Simulation summary

[DFT (r2SCAN)] TmMgAu2 in Fm-3m: heat of formation = -0.84 eV per atom
[DFT (r2SCAN)] CsLa2Ir2Si8 in Cmmm: heat of formation = -0.57 eV per atom
[DFT (r2SCAN)] orthorhombic perovskite NdRuO3: heat of formation = -2.36 eV per atom
[DFT (r2SCAN)] In4B9N13 in P-6m2, #187: heat of formation = -0.91 eV per atom
[DFT (r2SCAN)] BeSn3O7 in P6_3, #173: heat of formation = -1.96 eV per atom
[r²SCAN+rVV10] NO2 in P2_1, #4: heat of formation = -0.16 eV per atom
[DFT (r2SCAN)] Ti4Ge2C3 in P-3m1, #164: heat of formation = -0.76 eV per atom
[DFT (r2SCAN)] HfNbC2 in R-3m, #166: heat of formation = -0.88 eV per atom
[r²SCAN+rVV10] LiNiSn in P6_3/mmc, #194: heat of formation = -0.30 eV per atom
[DFT (r2SCAN)] Co2RhPt in P4/mmm: heat of formation = -0.07 eV per atom
[DFT (r2SCAN)] RbTa2N3 in P-3m1, #164: heat of formation = -0.98 eV per atom
[DFT (r2SCAN)] Ca2ScOsO6 in P2_1/c, #14: heat of formation = -2.79 eV per atom
[r²SCAN+rVV10] AuScSe2 in R-3m, #166: heat of formation = -1.15 eV per atom
[DFT (LDA)] CrSi2 in I4/mmm, #139: heat of formation = -0.47 eV per atom; vs experimental value: CrSi2 (hexagonal, P6222): formation enthalpy = -100.5 kJ/mol (298 K)
[DFT (r2SCAN)] KIr2O3(OH) in R-3m: heat of formation = -0.87 eV per atom
[DFT (r2SCAN)] LuGe2 in Cmmm: heat of formation = -0.56 eV per atom